Computed values

Si(110), with one H on each top Si atom, etch step (*Si)(*SiH)2Si• + CHF3(g) → (*Si)(*SiH)2SiF + CHF2(g) (the dangling bond taking F from CHF3), 1.25 nm² cell by r2SCAN+rVV10 -> ΔZPE‡ (relative to the adsorbed state) -0.09 eV, zero-point energy difference, transition state minus isolated reactants -0.08 eV, zero-point vibrational energy (ZPVE) correction to the pre-reaction adsorption energy 0.01 eV, zero-point correction ΔE_ZPE to the energy of reaction from isolated reactants to isolated products -0.09 eV